Computed values

r2SCAN+rVV10 run on hydroxylated α-Al2O3(0001) surface with 15.3 nm⁻² of bridging OH, reaction O-Ta(NMe2)4* + H2O → O-Ta(NMe2)3(OH)* + HNMe2 (co-reactant's ligand exchange; following O-H* + Ta(NMe2)5 → O-Ta(NMe2)4* + HNMe2; the grafted Ta is bonded to one O of the surface), slab area 1.37 nm² per cell finished: d_Ta–O (newly formed bond, final state) = 1.93 Å